Computed values

* MoPbF5 (C2/c): hybrid DFT (HSE06) theoretical bandgap energy 3.77 eV
* NiHg2Tl2Cl8 (P-1): hybrid DFT (HSE06) theoretical bandgap energy 3.22 eV
* ZnBaSbH (P4/nmm): hybrid DFT (HSE06) theoretical bandgap energy 0.00 eV
* Pu2RbSbS8 (Cm): r2SCAN+rVV10 theoretical bandgap energy 0.46 eV